Simulation summary

crystal, symmetry, case, theory, remark, DOS within ~0.4 eV of E_F [states/eV per atom]
InAlPSb, P3m1, "neutral In vacancy defect, 36-atom supercell", vdW-DF3-opt1, -, 0.190
Ti10VSb5, C2, "neutral vanadium-on-Sb antisite defect (next to 10 Ti), 32-atom supercell", DFT-r2SCAN, -, 0.933
FeSi, Pm-3m, -, r2SCAN+SOC, "doubtful: the average over energy may be far from the value at the Fermi level itself, and can even change the other way", 0.459
Ta3NbRu12, Im-3m, -, DFT (LDA), -, 1.119